Computed values

HSE06 on r2SCAN geometries run on InGaZnO4 in a low-density amorphous state at 5.24 g/cm³, Zn atom (bonded to 4 O; 2.32 Å from the defect) at an O vacancy (charge +2; the missing O was bonded to 2 Ga and 1 Zn; nearest metals Ga at 1.8 Å, Ga at 2.0 Å, Zn at 2.3 Å, Zn at 3.0 Å and Zn at 3.7 Å) (remark: such values missed their lab check; a learned potential made the glass; includes a lasting rearrangement of the glass) finished: ⁶⁷Zn quadrupolar coupling constant C_Q = -32.1 MHz
LAK on r2SCAN geometries run on amorphous Ga-Zn oxide (Ga:Zn = 1:2), Zn atom (bonded to 4 O; 2.98 Å from the defect) at an O vacancy (charge 0; the missing O was bonded to 4 Zn; nearest metals Zn at 1.5 Å, Zn at 1.5 Å, Zn at 1.8 Å, Ga at 2.9 Å and Zn at 3.0 Å) (remark: such values missed their lab check; a learned potential made the glass) finished: ⁶⁷Zn quadrupolar coupling constant C_Q = 23.3 MHz
HSE06 on r2SCAN geometries run on amorphous indium gallium zinc oxide with an atomic ratio of In:Ga:Zn = 3:1:1, Zn atom (bonded to 4 O; to 5 O without the defect; 2.22 Å from the defect) at an O vacancy holding one H (charge +1; as H on metal; the missing O was bonded to 1 In and 3 Zn; nearest metals In at 2.0 Å, Zn at 2.1 Å, Zn at 2.2 Å, Zn at 2.7 Å and Zn at 3.2 Å) (remark: such values missed their lab check; a learned potential made the glass) finished: ⁶⁷Zn quadrupolar coupling constant C_Q = 27.9 MHz
DFT-r2SCAN run on amorphous indium gallium zinc oxide with an atomic ratio of In:Ga:Zn = 1:3:6, Zn atom (bonded to 4 O at 1.89 to 2.17 Å), quenched sample no. 4, free of defects (remark: such values missed their lab check; a learned potential made the glass) finished: ⁶⁷Zn quadrupolar coupling constant C_Q = 36.8 MHz, quadrupolar asymmetry parameter ηQ = 0.29
DFT-r2SCAN run on amorphous In-Ga-Zn oxide (In:Ga:Zn = 2:2:1), Zn atom (bonded to 4 O; 2.41 Å from the defect) at interstitial H (charge -1; as a hydroxyl; nearest metals Zn at 2.4 Å, Ga at 2.5 Å, In at 2.5 Å, In at 3.0 Å and Ga at 3.2 Å) (remark: such values missed their lab check; a learned potential made the glass; it may ionize in a larger cell; metals trap two of the electrons, and in HSE06 such forms are almost never as stable as charge +1) finished: ⁶⁷Zn quadrupolar coupling constant C_Q = -23.6 MHz, quadrupolar asymmetry parameter ηQ = 0.20
DFT-r2SCAN run on amorphous indium gallium zinc oxide with an atomic ratio of In:Ga:Zn = 1:1:4, Zn atom (bonded to 4 O; 3.89 Å from the defect) (the lower in coupling of 2 such) at an O vacancy holding one H (charge -1; as H on metal; the missing O was bonded to 1 In and 3 Zn; nearest metals Ga at 1.5 Å, In at 1.8 Å, Zn at 2.5 Å, Zn at 2.6 Å and Zn at 3.3 Å) (remark: such values missed their lab check; a learned potential made the glass; metals trap two of the electrons, and in HSE06 such forms are almost never as stable as charge +1) finished: ⁶⁷Zn quadrupolar coupling constant C_Q = -22.7 MHz, quadrupolar asymmetry parameter ηQ = 0.83
r2SCAN with semicore states run on amorphous In-Ga-Zn oxide (In:Ga:Zn = 2:1:1), Zn atom (bonded to 4 O at 1.90 to 2.11 Å), defect-free, quenched sample 7 (remark: such values missed their lab check; a learned potential made the glass) finished: ⁶⁷Zn quadrupolar coupling constant C_Q = 31.8 MHz
DFT-r2SCAN run on amorphous gallium zinc oxide with an atomic Ga:Zn ratio of 2:1, Zn atom (bonded to 5 O at 1.99 to 2.17 Å), quenched sample no. 2, free of defects (remark: such values missed their lab check; a learned potential made the glass; the sign means little, as η is near 1) finished: ⁶⁷Zn quadrupolar coupling constant C_Q = -15.4 MHz, quadrupolar asymmetry parameter ηQ = 0.91